formula, symmetry, case, theory, remark, top zone-centre optical mode [cm-1]
zinc-blende NiN, -, -, PBEsol, without LO-TO splitting, 556
cubic CsAsN₂, "Fd3̄m, cubic", -, HSE06, doubtful: two programs disagree under PBEsol; without LO-TO splitting, 1147
KMgBiCl6, P312, -, PBEsol, without LO-TO splitting, 282
CuGaC4N4, P-43m, +1.5% uniaxial strain along [111], r2SCAN, without LO-TO splitting, 2283
trigonal Cr₂SrSb₂, "P3̄m1, trigonal", -, PBEsol, without LO-TO splitting, 207
HgMn3STe3, Amm2, -, MACE-MPA-0 (machine-learned potential), not the ground state; without LO-TO splitting, 274
monoclinic Ag₂Au₃, "C2/m, monoclinic", (001) plane strained biaxially by -1.2%, EAM (force field), without LO-TO splitting, 157
tetragonal Al₂Ti₂Zr, "P4/mbm, tetragonal", -, HSE06, without LO-TO splitting, 437
BSi2As, I-42d, -, PBEsol, without LO-TO splitting, 747
trigonal WAl₂Ba₃O₉, "P3̄m1, trigonal", -, r2SCAN, without LO-TO splitting, 772
trigonal Nb₄Ta₂C₃, "P3m1, trigonal", -, PBEsol, without LO-TO splitting, 650
Hf4IrAu, P4/mmm, -, r2SCAN, without LO-TO splitting, 178
trigonal ScAcTeO₆, "P312, trigonal", +1% uniaxial deformation along [0001], HSE06, without LO-TO splitting, 717
orthorhombic SrBa₃, "Cmmm, orthorhombic", -, PET-OMat-S (machine-learned potential), without LO-TO splitting, 83
tetragonal ZrCaSb, "P4/nmm, tetragonal", -, HSE06, without LO-TO splitting, 237
C49 HfSi2, Cmcm, +0.5% biaxial strain in the (010) plane, HSE06, without LO-TO splitting, 443